First-principles data

- rhombohedral PbSi4CGe4 [No. 160]: PET-MAD-S 1.6 (machine-learned potential) ΔEf 0.37 eV/atom
- monoclinic ordered HfGe0.5Si1.5 [No. 5]: GGA-PBEsol volume 16.1 Å^3/atom
- trigonal ordered Cd0.8Hg0.2S [No. 156], P3m1 site ordering, fraction of unlike pairs = 10%: Stillinger-Weber (force field) total energy minus that of the P3m1 configuration in which 20% of pairs are unlike 0.000 meV/atom
- CsYTi2O6 [P4/mmm]: SevenNet-0 (machine-learned potential) elastic stiffness c11 255.8 GPa, elastic stiffness c12 127.5 GPa, elastic stiffness c13 101.3 GPa, elastic stiffness c33 333.0 GPa, elastic stiffness c44 -217.3 GPa
- monoclinic TiFeTe4 [No. 10]: GGA-PBEsol (remark: not the ground state) theoretical density 7.129 g/cm³, average nearest-neighbor distance ⟨dNN⟩ 2.610 Å, unit-cell parameter a 6.174 Å, b lattice parameter 3.689 Å, cell length c 6.282 Å, angle between the a and c axes of the conventional cell 91.23 °
- rhombohedral AgCoO2 [No. 166], under uniaxial strain of +1.5% in the [0001] direction: GGA-PBEsol strain averaged over the two transverse directions -0.404 %
- SnSeS, sheet, +3% biaxial strain in its plane: r²SCAN+D3(BJ)-ATM ionization potential 6.72 eV
- Pb6ZnSe7 [R-3m]: GGA-PBEsol volume 26.8 Å^3/atom
- TaSi3C4 [P3m1], -1.5% uniaxial strain along [11-20]: r²SCAN unit-cell parameter a 3.133 Å, cell length c 21.19 Å, theoretical density 5.827 g/cm³, average nearest-neighbor distance ⟨dNN⟩ 1.919 Å, smallest first-neighbour distance of silicon 1.883 Å, maximum first-shell Si–neighbour separation r_max 1.915 Å
- tetragonal Pb2TiSnO6 [No. 87]: DFT-LDA lowest q = 0 optical phonon frequency ν_opt (minus sign if imaginary) -74.81 cm-1, mean electronic dielectric constant ε∞ 7.108, isotropically averaged refractive index n(λ → ∞) 2.666, birefringence (ne − no) 0.011
- cubic HgMnF4 [No. 215], at the lattice parameters of InMnF4: GGA-PBEsol magnetic moment 0.00 μB/atom
- Hf3Al3C5 [P63/mmc]: SevenNet-0 (machine-learned potential) volume 12.0 Å^3/atom